DFT results

With r2SCAN+D3, we obtain for Ta2Te3 (C2/m) a ΔH_f of -0.41 eV per atom.
With r2SCAN meta-GGA, we obtain for Sc5HfRh6 (Cmmm, no. 65) a ΔH_f of -1.05 eV per atom.
With r2SCAN meta-GGA, we obtain for LaPd2In2 (P2_1/m, no. 11) a ΔH_f of -0.77 eV per atom.
With r2SCAN meta-GGA, we obtain for Th2NiP2 (P63/mmc) a ΔH_f of -1.49 eV per atom.
With r2SCAN meta-GGA, we obtain for CuPdAsSe2 (Cmc21) a ΔH_f of -0.32 eV per atom.
With r2SCAN meta-GGA, we obtain for Y2Ag2Zn (Immm, no. 71) (spin-unpolarized) a ΔH_f of -0.27 eV per atom.
Calculations on Ti8Sn (Cmcm) with r2SCAN+rVV10 yield a ΔH_f of -0.14 eV per atom.
Calculations on Ag24FeP7Te32 (P1, no. 1) with r2SCAN+rVV10 yield a ΔH_f of 0.03 eV per atom.
With r2SCAN+rVV10, we obtain for La6WO12 (R-3, no. 148) a ΔH_f of -3.55 eV per atom. Experimentally, La6WO12 (phase not stated) has a formation enthalpy of -6412 kJ/mol.
With r2SCAN+rVV10, we obtain for Ca4Ti4O11 (P1, no. 1) a ΔH_f of -3.36 eV per atom.
Calculations on Ge5Te4Se (I4/mmm) with r2SCAN+rVV10 yield a ΔH_f of -0.03 eV per atom.
With r2SCAN meta-GGA, we obtain for NaCuTe2 (P2_1/c, no. 14) a ΔH_f of -0.41 eV per atom.